Calculated properties

HSE06, with the vacuum from r²SCAN+rVV10 run on Na2HfCl6 [R-3], (0001) surface finished: electron affinity by HSE06 at the most stable face = 3.32 eV